Calculated properties

At the rev-vdW-DF2//r2SCAN+rVV10 level, the reaction SiH2Cl* → SiH2* + Cl* (decomposition of an adsorbed fragment; the group's Cl moves to a surface Si atom that is three or more bonds from its site, and its Si atom bonds to a surface Ge atom that is two bonds from its site) at the two atoms of one dimer (Si-SiH2Cl and Si-Cl) on otherwise clean Si0.5Ge0.5(001)-2×1, strained to the lattice of Si (−2.0%) (2.36 nm² cell) (remark: not checked against measurements; a state with two lone dangling bonds may have a lower, spin-polarized form; one random arrangement of the alloy; the reference surface relaxed to a lower form) shows a reaction energy, E(products) − E(reactants) of 0.21 eV. According to rev-vdW-DF2, the reaction N2* → 2 N* on Si-terminated hexagonal MoSi2(10-11) (remark: not checked against measurements; the surface itself rearranges) has a reaction energy with each species adsorbed separately of -0.85 eV. At the PBE0-D3(BJ)//ωB97X-D3(BJ) level, gaseous CoOCl (name: chlorooxocobalt) (remark: not checked against measurements; the double hybrid and the other functionals disagree; a ground state's spin is unsure) shows an adiabatic ionisation energy of 11.02 eV. According to DFT-r2SCAN, a freestanding 0.68-nm-thick (110)-oriented thin film of iridium (Ir) (#225) (5 monolayers) (remark: not checked against measurements; magnetic here, unlike the bulk, perhaps spuriously) has a formation energy per atom relative to the parent bulk crystal at 0 K of 0.802 eV/atom and an effective surface energy γ$_{eff}$ at 0 K (excess energy per nominal area) of 3.06 J/m^2. According to DFT-r2SCAN, elemental silicon (Si) (#227) (shear plane (111), shear direction [1$\bar{1}$0], remaining stresses zero) has a true shear stress at a shear strain of 21% of 9.56 GPa, a true shear stress at a shear strain of 24.5% of 10.1 GPa, a true shear stress at a shear strain of 28% of 10.4 GPa, a true shear stress at a shear strain of 31.5% of 10.3 GPa and a true shear stress at a shear strain of 35% of 9.76 GPa. At the ωB97M-V//ωB97X-D3(BJ) level, gaseous SeO(OH)2 (name: dihydroxooxoselenium) shows an O 2p contribution to the hole orbital after ionisation without geometry relaxation of 84 %, a Se 4p contribution to the hole orbital after ionisation without geometry relaxation of 6 %, a Se 4s contribution to the hole orbital after ionisation without geometry relaxation of 5 % and a hole-orbital RMS radius (vertical ionisation) of 1.5 Å. At the LAK on r2SCAN geometries level, an O atom (neighbours Ga at 1.81 Å (which has 3 O), Zn at 1.96 Å (4 O), In at 2.07 Å (5 O); 2.7 Å from the defect) at an O vacancy (charge +1; the missing O was bonded to 2 In, 1 Ga and 1 Zn; nearest metals Zn at 1.7 Å, Ga at 1.9 Å, In at 2.3 Å, In at 2.7 Å and Zn at 3.8 Å) in amorphous InGaZnO4 of low density (5.53 g/cm³) (remark: not checked against measurements; a learned potential made the glass; this form is never the stable one in HSE06) shows a ¹⁷O isotropic hfcc of -29.4 MHz, a principal value of A(¹⁷O) with the smallest magnitude of -16.6 MHz, a ¹⁷O HFC tensor principal value of intermediate magnitude of -17.0 MHz and a principal value of A(¹⁷O) with the largest magnitude of -54.6 MHz. According to CCSD(T)//ωB97X-D3(BJ), the gas-phase DEA reaction SiOClBr + e⁻ → SiOBr⁻ + Cl (remark: not checked against measurements) has a thermodynamic threshold (T = 0 K) of 0.95 eV.